DFT results

| Compound | System | Theory | Remark | Principal ¹¹B hyperfine value (smallest in size) [MHz] | Principal ¹¹B hyperfine value (middle in size) [MHz] | Principal ¹¹B hyperfine value (largest in size) [MHz] | Core-polarization part of the isotropic ¹¹B hyperfine coupling [MHz] |
|---|---|---|---|---|---|---|---|
| h-boron nitride | pair made of a nitrogen vacancy and a silicon-on-boron substitution, at the measured lattice, charge +1, spin 1/2, about C2 symmetry, nucleus: B with 3 N at 1.42 to 1.45 Å, 2.48 Å from the atom with the most spin, mean of 2 alike | HSE06 | in a test radical the isotropic part was over 25% off the all-electron value | 5.95 | 6.70 | 9.80 | -0.29 |